Calculated properties

r2SCAN meta-GGA run on trigonal Sc₂Ni₃PtGa₂ intermetallic (P3m1) finished: Ga 4s orbital occupancy per atom = 1.3, centroid of the occupied Ga 4s PDOS (EF = 0) = -7.05 eV, Ga 4p orbital occupancy per atom = 2.5, centroid of the occupied Ga 4p PDOS (EF = 0) = -3.31 eV
r2SCAN meta-GGA run on Sc3Pt3CuGe2 (P-62m) finished: ρλ along the worst axis = 33.7 ×10⁻¹⁶ Ω m²
r2SCAN meta-GGA run on La6Co2Cu (Immm) finished: mean atomic volume = 27.4 Å³ per atom
r2SCAN meta-GGA run on rhombohedral Sr₂Pt₃Cu intermetallic (R3̄m) finished: bulk modulus B = 113 GPa
r2SCAN meta-GGA run on triclinic Co₃Ni₂Ir₆ intermetallic (P1̄) finished: formation enthalpy = 0.04 eV per atom
r2SCAN + SOC run on monoclinic BBaNaS₃ (C2/m) finished: energy separation of the spin-split valence bands = 0.00 meV, valence-band linear Rashba/Dresselhaus spin-splitting coefficient = 0.00 eV Å, spin splitting of the conduction band = 0.00 meV, conduction-band spin-splitting coefficient α = 0.00 eV Å
r2SCAN meta-GGA run on monoclinic Ba₃SrAg intermetallic (Cm) finished: mean atomic volume = 51.1 Å³ per atom
r2SCAN meta-GGA run on monoclinic AsNi₈Si₂ (C2/m) finished: formation enthalpy = -0.34 eV per atom
r2SCAN meta-GGA run on tetragonal Ni₄RuGa₅ intermetallic (P4/mmm) finished: Ga 4p orbital occupancy per atom = 2.3, centroid of the occupied Ga 4p PDOS (EF = 0) = -4.68 eV
r2SCAN+rVV10 run on orthorhombic Rb₂PtI₅ (rubidium platinum iodide) (Cmmm) finished: optical dielectric constant (real part, 633 nm) = 6.5, imaginary part of the dielectric function at 633 nm = 2.3
r2SCAN+rVV10 run on monoclinic Na₂YPaTe₄ (sodium yttrium protactinium telluride) (P2/m) finished: density of states at the Fermi level with spin-orbit coupling = 0.32 per eV per atom
HSE06 hybrid DFT run on monoclinic Ba₂N₂O₁₁Ti₆ (C2/m) finished: computed band gap Eg = 2.91 eV
r2SCAN meta-GGA run on monoclinic AgAsGeO₅ (C2/c) finished: As 4s orbital occupancy per atom = 0.6, occupied As 4s band center relative to the valence band maximum = -10.59 eV, As 4p orbital occupancy per atom = 1.2, occupied As 4p band center relative to the valence band maximum = -6.65 eV, O 2p orbital occupancy per atom = 5.0, occupied O 2p band center relative to the valence band maximum = -4.24 eV
r2SCAN meta-GGA run on ZrTi2Ni6 (P-1) finished: partial DOS of Zr 4d states at EF per eV and Zr atom = 0.53, partial DOS of Ti 3d states at EF per eV and Ti atom = 0.72, partial DOS of Ni 3d states at EF per eV and Ni atom = 0.39
r2SCAN+U run on trigonal Ba₃Ti₂NbO₉ (barium titanium niobium oxide) (P3̄m1) finished: principal component of the electric field gradient at the niobium site = -0.23 ×10²¹ V/m², quadrupole asymmetry parameter for niobium = 0.00, Nb quadrupolar coupling constant CQ (absolute value) = 1.78 MHz, highest NQR transition frequency for Nb = 0.297 MHz
r2SCAN meta-GGA run on MgTiRhIr (F-43m), 193Ir Mössbauer spectrum finished: Ir Mössbauer shift δ (w.r.t. Ir metal) = 0.80 mm/s, quadrupole splitting ΔEQ of Ir = 0.00 mm/s
r2SCAN meta-GGA run on Fe5NiRh2 (I4/mmm) finished: wavelength of the dip in R(λ) = 620 nm, R_min at the reflectivity dip = 53 %
r2SCAN+rVV10 run on Sc6SnSb5 (C2/m) finished: shear modulus G = 34.1 GPa, Young's modulus E = 88.2 GPa, negative ratio of transverse to axial strain = 0.29, crystallographic density Dx = 5.48 g/cm3, bulk modulus B = 71.4 GPa, A^U = 2.1
r2SCAN meta-GGA run on orthorhombic La₂CuIn₃ intermetallic (Pmm2) finished: principal component of the electric field gradient at the copper site = 7.08 ×10²¹ V/m², quadrupole asymmetry parameter for copper = 0.16, Cu quadrupolar coupling constant CQ (absolute value) = 37.7 MHz, highest NQR transition frequency for Cu = 18.9 MHz
r2SCAN meta-GGA run on tetragonal RbBaCu₂F₈ (rubidium barium copper fluoride) (I4̄) finished: formation enthalpy = -2.54 eV per atom
r2SCAN+U run on Cu2InCrO4 (P-3m1) finished: In quadrupolar coupling constant CQ (absolute value) = 64.5 MHz, highest NQR transition frequency for In = 10.8 MHz, principal component of the electric field gradient at the chromium site = 2.40 ×10²¹ V/m², quadrupole asymmetry parameter for chromium = 0.00, Cr quadrupolar coupling constant CQ (absolute value) = 8.72 MHz, highest NQR transition frequency for Cr = 4.36 MHz
r2SCAN+U+rVV10 run on monoclinic C₄H₆K₂MoO₁₁ (P2₁) finished: energy above hull (E_hull) = 340 meV/atom, crystallographic density Dx = 2.42 g/cm3
r2SCAN+rVV10 shifted to the HSE06 gap run on Cs2SeBr2Cl4 (I4/mmm) finished: refractive index perpendicular to the c axis at 589 nm = 2.22, refractive index n in the crystallographic c direction at λ = 589 nm = 2.52
r2SCAN+rVV10 run on RbBiZnSe3 (P21/m) finished: Rb 4p orbital occupancy per atom = 6.0, occupied Rb 4p band center relative to the valence band maximum = -10.56 eV, Bi 6s orbital occupancy per atom = 2.0, occupied Bi 6s band center relative to the valence band maximum = -9.83 eV, Bi 6p orbital occupancy per atom = 2.3, Zn 3d orbital occupancy per atom = 10
r2SCAN + SOC run on tetragonal Fe₁₅GaAl₄ intermetallic (P4/mmm) finished: magnetocrystalline anisotropy K = 0.32 MJ/m³, magneto-crystalline anisotropy energy E_MCA = 0.032 meV per magnetic atom, magnetocrystalline anisotropy field μ₀H_A = 0.46 T, magnetic hardness parameter κ = 0.36, theoretical limit of the magnetic energy product (BH)_max = 469 kJ/m³, spin-only magnetisation = 1.74 T
r2SCAN+rVV10 run on K2LiPS4 (Fddd) finished: electron DOS effective mass = 2.5 m_e, effective conduction band density of states (300 K) = 9.8e+19 cm⁻³, energy offset of the second conduction band from the first = 0.28 eV, hole effective mass mh* = 1.6 m_e, mh* (DOS) = 2.7 m_e, effective density of states at the valence band edge at 300 K = 1.1e+20 cm⁻³
r2SCAN meta-GGA run on orthorhombic Sc₅AuSb₂ (scandium gold antimonide) (Pbam) finished: mean atomic volume = 22.9 Å³ per atom
r2SCAN meta-GGA run on hexagonal Sr₂Ga₃Si (strontium gallium silicide) (P6̄m2) finished: reflectivity for light of wavelength 450 nm = 49 %, reflectivity for light of wavelength 550 nm = 35 %, reflectivity for light of wavelength 633 nm = 34 %, reflectivity for light of wavelength 650 nm = 33 %
r2SCAN meta-GGA run on Ca(HF)(AsF6)2 (P21/c) finished: As 4s orbital occupancy per atom = 0.6, occupied As 4s band center relative to the valence band maximum = -8.44 eV, As 4p orbital occupancy per atom = 0.9, occupied As 4p band center relative to the valence band maximum = -4.65 eV, H 1s orbital occupancy per atom = 0.2, occupied H 1s band center relative to the valence band maximum = -5.11 eV
r2SCAN meta-GGA run on tetragonal CaCu₂F₈ (calcium copper fluoride) (I422) finished: electron DOS effective mass = 7.3 m_e, effective conduction band density of states (300 K) = 5e+20 cm⁻³, energy offset of the second conduction band from the first = 0.06 eV, hole effective mass mh* = 7.2 m_e, mh* (DOS) = 11 m_e, effective density of states at the valence band edge at 300 K = 9.8e+20 cm⁻³
r2SCAN+U run on monoclinic SrCrF₄ (strontium chromium fluoride) (C2/c) finished: Pugh's ductility index (B/G) = 2.54, longitudinal wave speed cL = 4.55 km s⁻¹, shear wave velocity = 2.31 km s⁻¹, vm = 2.59 km s⁻¹, T_Debye = 315 K, κ_min = 0.85 W m-1 K-1
r2SCAN meta-GGA run on monoclinic Eu₃Al₂Ge₄ (europium aluminum germanide) (C2/m) finished: logarithmic derivative of the magnetic moment with respect to volume = -0.01, bulk modulus B = 54.4 GPa